Calculated properties

When Au4ZnGe2 [P4/mmm] is calculated with r²SCAN+SOC, the electronic density of states near the Fermi level (within about 0.2 eV) is 0.248 states/eV per atom.
When monoclinic In3Te2S2 [C2/m] is calculated with PET-OMat-S (machine-learned potential), the E_f is -0.37 eV/atom.